First-principles data

Q: What does transition-state theory on ωB97M-V//r2SCAN+rVV10 give for tetrakis(tert-butoxo)hafnium adsorbed on a full inhibitor layer of acetic acid (bound by AcOH + OH* → C2H3O2* + H2O; 3.4 per nm²) on amorphous SiO2 with 4.1 OH per nm² (1.45 nm² cell) (remark: not checked against measurements; one patch of a glass that a learned potential made; the slab has a lower form; with estimated vibrations)?
A: The Arrhenius activation energy of molecular desorption (250 °C) is 1.30 eV, the log10 of the rate constant of molecular desorption in s⁻¹ (150 °C) is 7.3, the log10 of the rate constant of molecular desorption in s⁻¹ (250 °C) is 10.3 and the log10 of the rate constant of molecular desorption in s⁻¹ (350 °C) is 12.3.